Computed values

hexagonal BN, point defect Ir_B by r2SCAN+rVV10 => minimum Ir–N interatomic distance in charge state +2 1.89 Å, distance of the Ir atom from the lattice site, charge +2 1.21 Å, minimum Ir–N interatomic distance in charge state +1 1.91 Å, distance of the Ir atom from the lattice site, charge +1 1.24 Å, minimum Ir–N interatomic distance in charge state 0 1.96 Å, distance of the Ir atom from the lattice site, charge 0 1.33 Å
InAl₇N₈ [Cm], point defect Ir_Al, ordered alloy, Wyckoff position 4b, coordinated by 4 N at an average distance of 1.90 Å by hybrid DFT (HSE06) => minimum Ir–N interatomic distance in charge state -1 2.11 Å, distance of the Ir atom from the lattice site, charge -1 0.16 Å, minimum Ir–N interatomic distance in charge state -2 1.96 Å, distance of the Ir atom from the lattice site, charge -2 0.62 Å
α-GaN, point defect Ir_Ga by DD-RSH-CAM => minimum Ir–N interatomic distance in charge state +2 1.91 Å, distance of the Ir atom from the lattice site, charge +2 0.08 Å, minimum Ir–N interatomic distance in charge state +1 1.97 Å, distance of the Ir atom from the lattice site, charge +1 0.10 Å, minimum Ir–N interatomic distance in charge state 0 2.03 Å, distance of the Ir atom from the lattice site, charge 0 0.01 Å